DFT results

Ag diffusion along the Σ5 (310)[001] symmetric tilt grain boundary in fcc Cu was studied in RPBE (remark: the same calculation in r2SCAN missed its lab check; may depend on the cell's width), where its Em of the Ag interstitial/interstitialcy along [001] equals 1.11 eV and its Em of the Ag interstitial/interstitialcy along [1-30] equals 1.17 eV.